Simulation summary

Al3 B1 C1 in No. 185
functional: r2SCAN
calculated minimum direct band gap: 1.71 eV

In1 Nd2 Ni2 in No. 65, (010) surface plane, treated as non-magnetic
functional: r2SCAN
work function: 4.12 eV

As2 Be2 K3 in No. 166
functional: a learned potential, on a structure that the potential relaxed and DFT didn't
V_MLIP (MLIP-relaxed geometry, not DFT-relaxed): 26.84 A^3/atom
ΔEf with both energy and relaxation from an ML potential instead of DFT: -0.407 eV per atom
MLIP energy above competing phases (MLIP-relaxed structure, no DFT relaxation): 72 meV atom⁻¹

As1 Ga3 Ge2 Mo3 in No. 43
functional: r2SCAN+rVV10
density ρ: 8.84 g/cm³
cohesive energy Ec: 4.41 eV per atom
DOS(EF): 0.539 per eV per atom

Al2 Be2 Mn1 Ni1 O8 in No. 14, (111̄) surface plane
functional: r2SCAN+U
surface energy: 1.69 J/m²

Sc1 Te1 in No. 194
functional: r2SCAN+rVV10
modulus of elasticity in shear: 35 GPa
Young's modulus of elasticity: 90 GPa

ZrSn3O8 in P-421m
functional: HSE06
calculated Eg: 3.43 eV

C4 Nb1 Ti3 in No. 65, (201) surface plane
functional: r2SCAN
surface energy: 1.64 J/m²

Ba8 H32 La6 Se1 in No. 148
functional: r2SCAN+rVV10
bulk modulus K: 43 GPa

Ag8 C31 N24 S1 in No. 1
functional: r2SCAN+D4
ΔEf: 0.52 eV per atom

K3TaTe4 in Pnma
functional: r2SCAN+rVV10
net magnetization: 0.00 μ_B/atom

As2 Cd3 O6 in No. 12
functional: r2SCANh
calculated minimum direct band gap: 3.53 eV
density ρ: 4.97 g/cm³
decomposition energy (negative if stable): 165 meV atom⁻¹

Rb₃AgMg₄(PO₄)₄·4H₂O in No. 1
functional: r2SCAN
ΔEf: -2.14 eV per atom

Hf1 Lu7 O48 Sb1 W11 in No. 1
functional: HSE06
calculated Eg: 4.99 eV

Na1 Ru3 Si3 Y1 in No. 129
functional: r2SCAN
calculated Eg: 0.00 eV

Hg1 Te1 in No. 59
functional: r2SCAN+rVV10
ΔEf: -0.14 eV per atom
experimental value: Hg1 Te1 (F-43m): formation enthalpy = -7.6 kcal/mol (298 K)